First-principles data

crystal & system & method & result \\
\hline
Ni(acac)2 adsorbed on Al/Ni-terminated NiAl(110) & acac: acetylacetonate & rev-vdW-DF2 & shortest Ni(adsorbate)–Ni(surface) bond length 2.56 Å; shortest Ni–Al bond length between adsorbate and surface 2.71 Å; shortest O–Al bond length between adsorbate and surface 1.89 Å; longest C-C bond length in the adsorbate 1.51 Å; maximum Ni–O bond distance in the adsorbate 2.04 Å; maximum C–O bond distance in the adsorbate 1.33 Å \\
NiO(EtCp) adsorbed on Ni(111) & - & rev-vdW-DF2 & shortest Ni(adsorbate)–Ni(surface) bond length 2.38 Å; shortest O–Ni bond length between adsorbate and surface 1.88 Å; longest C-C bond length in the adsorbate 1.53 Å; maximum Ni–C bond distance in the adsorbate 2.14 Å; Ni-O bond length of the adsorbed species 1.87 Å \\